First-principles data

C6H3Cl2NO2 (P21/m) was studied in HSE06+D3(BJ) (remark: doubtful), where its hole eff. mass (directional harmonic avg.) equals 4.331 m_e.
the strontium copper oxide SrCu2O2 (I41/amd) (-1% biaxial strain in the (100) plane) was studied in HLE16, where its hole eff. mass (directional harmonic avg.) equals 1.377 m_e.